Computed values

Sc$_{6}$WO$_{12}$(0001) slab (space group R$\bar{3}$, No. 148) by DFT-r2SCAN -> IP 7.06 eV
Ho$_{6}$Ni$_{2}$Ga(101) slab (space group Immm, No. 71), spin polarization neglected by DFT-r2SCAN -> workfunction 3.59 eV
Fe$_{2}$Pt$_{3}$Al(131) slab (space group Cmmm, No. 65) by DFT-r2SCAN -> workfunction 4.87 eV
CaLaAlO$_{4}$ (space group Cmcm, No. 63) by DFT-r2SCAN -> magnetic moment per atom 0.00 μB per atom